First-principles data

Compound  Case  Theory  TS entropy at 298 K and 1 bar relative to separated reactants (singlet pathway, step 1 of 2) [J/(mol K)]  ZPE correction to the TS enthalpy relative to the isolated reactants (singlet surface, step 1 of 2) [kJ mol⁻¹]
gas-phase silylation Ir(EtCp)(CO)2 + SiH4 → Ir(SiH3)(CO)2 + EtCpH  EtCpH: 1-ethylcyclopentadiene  ωB97X-D3(BJ)  -148.3  1.4
homogeneous gas reaction in which HfI₄ and In(CH₃)₃ swap ligands to yield Hf(CH₃)I₃ and In(CH₃)₂I  -  ωB97X-D3(BJ)  -183.4  4.3